Simulation summary

the gas-phase SiH(OCH3)3···BH3 adduct formed prior to ligand exchange to SiH2(OCH3)2 and BH2OCH3 (singlet) was studied in ωB97X-D3(BJ), where its Si–O separation for the bond that undergoes scission in the reaction equals 1.70 Å, its silicon-oxygen bond order from Mayer analysis for the bond that the reaction breaks equals 0.89, its B–H separation for the bond that undergoes scission in the reaction equals 1.21 Å, its boron-hydrogen bond order from Mayer analysis for the bond that the reaction breaks equals 0.94, its separation of the silicon and hydrogen atoms between which the reaction forms a bond equals 2.71 Å and its Si-H Mayer bond order (bond formed by the reaction) equals 0.03.
Within r²SCAN molecular dynamics, the recoil ejection of Ti from the surface of initially clean TiN(100) with 5.6/nm² of its N exchanged for O (kick along the outward normal to the Ti atom, which has 3 Ti-N and 2 Ti-O bonds to the surface and lies 0.27 Å below the highest atom, 0.71 nm² cell at 0 K, one trajectory after a recoil of 7.839 eV) is found to have a force on Ti at 109.36 fs (positive back toward the surface) of 0.52 eV/Å, a force on Ti at 137.43 fs (positive back toward the surface) of 0.31 eV/Å and a force on Ti at 171.11 fs (positive back toward the surface) of 0.17 eV/Å.